Calculated properties

Formula & Symmetry & Functional & Result \\
\hline
trigonal BaNpTiO$_6$ & P$\bar{3}$1c & r2SCAN & heat of formation -3.3 eV/atom \\
orthorhombic K$_5$VI$_8$ & Cmmm & r2SCAN+U+rVV10 & size of the spin moment per vanadium atom with spin-orbit interaction included 2.05 Bohr magnetons; total m$_s$ (with SOC) 2.01 μB per formula unit \\
tetragonal Mn$_2$Co$_2$NiPtAl$_2$ & P$\bar{4}$m2 & r2SCAN & absorptive part of the interband relative permittivity at 0.5 eV 19; absorptive part of the interband relative permittivity at 0.75 eV 9.8; absorptive part of the interband relative permittivity at 1 eV 7.1; absorptive part of the interband relative permittivity at 1.25 eV 7.4; absorptive part of the interband relative permittivity at 1.5 eV 8.7; absorptive part of the interband relative permittivity at 2 eV 18 \\
tetragonal RhAg$_2$Zn$_5$ & I4/mmm & r2SCAN & incompressibility 125 GPa \\